tetragonal MnSrP (No. 129) (external pressure of 4.5 GPa) was studied in r2SCAN meta-GGA, where its electronic density of states near the Fermi level (within about 0.2 eV) equals 0.364 states/eV per atom, its spin polarization ratio near the Fermi energy equals -43.42 % and its maximum site-projected spin moment equals 2.059 μ_B.
Within GFN1-xTB (tight binding), monoclinic Ge₄SiC₅ (No. 8) (+1.5% strain along the [010] axis, no transverse cell relaxation) is found to have an electronic density of states near the Fermi level (within about 0.2 eV) of 0.115 states/eV per atom.
Within PBEsol+SOC, VIr3 (Pm-3m) is found to have an electronic density of states near the Fermi level (within about 0.2 eV) of 0.593 states/eV per atom.
Within DFT-LDA, tetragonal Al₃Fe₄Mn (No. 123) (ε_[001] = +2%, uniaxial) (remark: doubtful) is found to have an electronic density of states near the Fermi level (within about 0.2 eV) of 0.943 states/eV per atom, a spin polarization ratio near the Fermi energy of 53.91 %, a maximum site-projected spin moment of 1.439 μ_B, a MAE (positive for easy axis) of 0.032 meV per atom, a magnetocrystalline anisotropy energy density (positive for an easy axis) of 0.467 MJ/m³ and an orbital part of the moment on the most strongly magnetic element of 0.020 μ_B.
orthorhombic CuBa₂O₃ (No. 71) (ε_[010] = -1.2%, uniaxial) was studied in SCAN+rVV10, where its electronic density of states near the Fermi level (within about 0.2 eV) equals 0.115 states/eV per atom.
PdHgIn4 (P4/mmm) (on the lattice of PdZnIn4) was studied in LDA+SOC, where its electronic density of states near the Fermi level (within about 0.2 eV) equals 0.328 states/eV per atom.
orthorhombic Sc₂Se₃ (No. 71) (lattice fixed to that of Ag₂Se₃) was studied in GGA-PBEsol, where its electronic density of states near the Fermi level (within about 0.2 eV) equals 0.715 states/eV per atom.
MnCo2Ga3 (P4/mmm) was studied in GGA-PBEsol, where its electronic density of states near the Fermi level (within about 0.2 eV) equals 0.435 states/eV per atom, its spin polarization ratio near the Fermi energy equals -6.89 % and its maximum site-projected spin moment equals 2.325 μ_B.
cubic TaMnBa₂O₆ (No. 225) was studied in MGGAC, where its electronic density of states near the Fermi level (within about 0.2 eV) equals 0.174 states/eV per atom, its spin polarization ratio near the Fermi energy equals 100 % and its maximum site-projected spin moment equals 3.847 μ_B.
Ni5CuSb2 (R-3m) was studied in WC, where its electronic density of states near the Fermi level (within about 0.2 eV) equals 0.584 states/eV per atom.
orthorhombic NiPt₂Fe (No. 47) was studied in vdW-DF-cx, where its electronic density of states near the Fermi level (within about 0.2 eV) equals 1.130 states/eV per atom, its mean carrier speed at the Fermi energy equals 2.980 10⁵ m/s, its spin polarization ratio near the Fermi energy equals -33.03 % and its maximum site-projected spin moment equals 3.008 μ_B.
rhombohedral Al₄CuCo₂Pt (No. 166) (lattice fixed to that of NiCo₂CuAl₄) was studied in LAK, where its electronic density of states near the Fermi level (within about 0.2 eV) equals 0.247 states/eV per atom.
Ta3Nb2Pt (Cmmm) was studied in SG4, where its electronic density of states near the Fermi level (within about 0.2 eV) equals 0.772 states/eV per atom.
Within DFT-LDA, rhombohedral TiSe₂ (No. 166) (+2.4% biaxial strain parallel to (0001), zero out-of-plane strain) (remark: doubtful: the average over energy may be far from the value at the Fermi level itself, and can even change the other way) is found to have an electronic density of states near the Fermi level (within about 0.2 eV) of 0.308 states/eV per atom.
rhombohedral Si₂C₃ (No. 160) (external pressure of 6 GPa) was studied in GGA-PBEsol (remark: doubtful: the cells may differ in a second way, such as a distortion that only some of them made, so their differences needn't come from the stated change), where its electronic density of states near the Fermi level (within about 0.2 eV) equals 0.062 states/eV per atom.
Within PBEsol+SOC, rhombohedral FeMn (No. 166) is found to have an electronic density of states near the Fermi level (within about 0.2 eV) of 1.598 states/eV per atom, a maximum site-projected spin moment of 0.256 μ_B and a maximum absolute m_orb over all atomic sites of 0.004 μ_B.